Formula  Case  Method  Remark  Result
uncoated RuAl(110) substrate  ordered monolayer of the sulfonic acid C4H10O3S (R-SO3H → RSO3* + ½ H2, R = butyl), 1-molecule cell, 3.99 molecules/nm²  r2SCAN+rVV10 on rev-vdW-DF2 geometries  not checked against measurements; r2SCAN+rVV10's magnetism here may be an artefact  reaction energy per molecule (from the uncoated surface and the gas, negative if favourable) -1.99 eV; work function of the uncoated surface 4.81 eV
uncoated GaN(10-10) substrate  ordered monolayer of the thiol C11H24OS (R-SH → RS* + H*, R = 11-hydroxyundecyl, H* on a surface anion), 1-molecule cell, 3.04 molecules/nm²  BEEF-vdW on rev-vdW-DF2 geometries  not checked against measurements  reaction energy per molecule (from the uncoated surface and the gas, negative if favourable) -3.22 eV